Simulation summary

Task: estimate the r2SCAN ΔSCF on r2SCAN+rVV10 geometries result for a surface Ni atom (bonded to 4 Si, and to Cl and Mo of the adsorbate; 0.4 Å above the adsorbate-free surface's top heavy atom) beside intact adsorbed MoO2Cl2 on clean (010) face of orthorhombic NiSi (Pnma, shortest axis b) (coverage 0.89 × 10¹⁴ cm⁻²) (remark: its lab check passed, but had no case like this; the thin slab distorts; the surface is metastable, as it has a lower form).
Answer: binding energy offset of the nickel 2p3/2 photoemission peak from the substrate's own peak -0.84 eV, Ni 2p3/2 initial-state shift vs. the substrate line -0.78 eV and final-state relaxation term in BE(Ni 2p3/2) − BE(substrate Ni 2p3/2) -0.06 eV